DFT results

α-cristobalite SiO2(101) surface with 4.9 Si-CH3 groups per nm², surface C atom (bonded to 3 H, and to Cl of the adsorbate; 1.5 Å above the adsorbate-free surface's top heavy atom) beside reacted Cl2 (split into CH3Cl (with CH3 from the slab, with no bond to the surface) and Cl (on Si)), adsorbate coverage of 0.61 per nm² by PBEsol ΔSCF on r²SCAN+rVV10 geometries (remark: its lab check passed, but had no case like this; other products may be lower) → C 1s binding energy (referenced to the vacuum level of the adsorbate-free surface, calibrated to one measured line) 291.11 eV